1. non-crystalline WO₃ bearing 4.1 surface OH per nm² to mimic the native oxide of W metal in comparison with non-crystalline SiO₂ bearing 4.1 surface OH per nm², initial uptake of methoxo(methyl)bis(methylcyclopentadienyl)hafnium with no inhibitor, precursor gas at 10 Pa: transition-state theory on optB88-vdW//r2SCAN+rVV10 (no better than guessing on published processes) (remark: r2SCAN+rVV10 missed its lab check on sticking probabilities; first steps on ideal surfaces, not a film's selectivity; one patch of a glass that a learned potential made; the reference surface relaxed to a lower form; the slab has a lower form; this approach missed its lab check on selectivity; uptake on oxidised W may be too high) log10 of the uptake rate ratio, surface-oxidized W versus SiO₂, 150 °C 0.0, log10 of the uptake rate ratio, surface-oxidized W versus SiO₂, 250 °C 0.0, log10 of the uptake rate ratio, surface-oxidized W versus SiO₂, 350 °C 0.1